Computed values

Calculations on an O atom (bonded to 2 Ga and 1 Zn at 1.86 to 1.97 Å) in amorphous oxide of Ga and Zn in the atomic ratio 2:1 (defect-free, quenched sample 6) with r2SCAN with semicore states (remark: such values missed their lab check; a learned potential made the glass) yield a quadrupole coupling C_Q of ¹⁷O of 5.34 MHz.
Calculations on an O atom (neighbours Ga at 1.90 Å (which has 4 O), Ga at 1.97 Å (3 O), In at 2.12 Å (6 O); 2.34 Å from the defect) at an O vacancy with one H 2.9 Å away (charge -1; as H on metal; the missing O was bonded to 4 Ga; the metals nearest to the vacant site are Ga at 1.4 Å, Ga at 1.5 Å, Ga at 2.4 Å, Ga at 3.5 Å and Ga at 3.8 Å) in amorphous oxide of In and Ga in the atomic ratio 1:5 with r2SCAN (remark: such values missed their lab check; a learned potential made the glass; metals trap two of the electrons, and in HSE06 such forms are almost never as stable as charge +1) yield a quadrupole coupling C_Q of ¹⁷O of 6.49 MHz and a field-gradient asymmetry η of 0.52.
Calculations on an O atom (bonded to 2 In and 1 Ga; 2.67 Å from the defect) at interstitial H (charge -1; as a hydroxyl; nearest metals Ga at 2.5 Å, In at 2.6 Å, In at 2.7 Å, In at 3.0 Å and In at 3.2 Å) in amorphous In-Ga-Zn oxide (In:Ga:Zn = 2:3:1) with HSE06 on r2SCAN geometries (remark: such values missed their lab check; a learned potential made the glass; it may ionize in a larger cell; metals trap two of the electrons, and in HSE06 such forms are almost never as stable as charge +1) yield a quadrupole coupling C_Q of ¹⁷O of 4.87 MHz.
Calculations on an O atom (bonded to 2 Ga and 1 Zn; 3.49 Å from the defect) at interstitial H (charge -1; as a hydroxyl; nearest metals Ga at 2.3 Å, Ga at 2.6 Å, Ga at 2.7 Å, Zn at 3.0 Å and Ga at 3.2 Å) in amorphous oxide of Ga and Zn in the atomic ratio 5:1 with HSE06 on r2SCAN geometries (remark: such values missed their lab check; a learned potential made the glass; metals trap two of the electrons; includes a lasting rearrangement of the glass) yield a quadrupole coupling C_Q of ¹⁷O of 4.86 MHz.
Calculations on an O atom (neighbours Ga at 1.85 Å (which has 4 O), Ga at 1.90 Å (5 O), In at 2.11 Å (5 O); 2.6 Å from the defect) at an O vacancy (charge +2; the missing O was bonded to 3 Ga; nearest metals Ga at 1.8 Å, Ga at 2.1 Å, Ga at 2.8 Å, In at 3.1 Å and Ga at 3.5 Å) in amorphous oxide of In and Ga in the atomic ratio 1:2 with LAK on r2SCAN geometries (remark: such values missed their lab check; a learned potential made the glass) yield a quadrupole coupling C_Q of ¹⁷O of 5.57 MHz and a field-gradient asymmetry η of 0.13.
Calculations on an O atom (bonded to 3 Ga; 2.78 Å from the defect) at an O vacancy (charge 0; the missing O was bonded to 3 Ga; nearest metals Ga at 1.5 Å, Ga at 1.6 Å, Ga at 2.6 Å, Ga at 3.5 Å and Zn at 3.5 Å) in In-Ga-Zn oxide (amorphous, 1:4:1 metal atomic ratio) with HSE06 on r2SCAN geometries (remark: such values missed their lab check; a learned potential made the glass) yield a quadrupole coupling C_Q of ¹⁷O of 6.16 MHz.
Calculations on an O atom (bonded to 3 Ga; 3.02 Å from the defect) at interstitial H (charge -1; as H on metal; nearest metals Ga at 1.5 Å, Ga at 2.4 Å, Ga at 3.1 Å, Ga at 3.2 Å and Ga at 3.3 Å) in amorphous Ga2O3 with HSE06 on r2SCAN geometries (remark: such values missed their lab check; a learned potential made the glass; usually not the lowest form at this charge) yield a quadrupole coupling C_Q of ¹⁷O of 5.26 MHz.
Calculations on an O atom (bonded to 2 Ga and 2 Zn; to 2 Ga and 1 Zn without the defect; 3.22 Å from the defect) at an O vacancy with one H 2.4 Å away (charge -1; as H on metal; the missing O was bonded to 1 Ga and 2 Zn; the metals nearest to the vacant site are Zn at 1.5 Å, Ga at 1.6 Å, Zn at 1.6 Å, Zn at 3.5 Å and Ga at 3.6 Å) in amorphous InGaZnO4 of low density (5.24 g/cm³) with LAK on r2SCAN geometries (remark: such values missed their lab check; a learned potential made the glass; metals trap two of the electrons, and in HSE06 such forms are almost never as stable as charge +1) yield a quadrupole coupling C_Q of ¹⁷O of 3.23 MHz.